Formula  Case  Theory  Remark  Mean energy of the lowest Zr d level in the conduction band (above the valence band edge) [eV]  Bottom of the lowest Zr d level in the conduction band (above the valence band edge) [eV]  Top of the lowest Zr d level in the conduction band (above the valence band edge) [eV]  Filling of the lowest Zr d level in the conduction band [%]  Share on Zr of the lowest Zr d level in the conduction band [%]
Zn2SnO4 (P4122), with 6.25% of Zn replaced by Zr (1.5 × 10^21 cm^-3)  periodic array of neutral dopants, site beside 6 O, at the undoped r2SCAN lattice, site symmetry 2, no spin-orbit coupling  LAK on r²SCAN geometries  not checked against measurements; another form is close in energy, and other methods may prefer it  4.46  4.13  4.56  0.0  54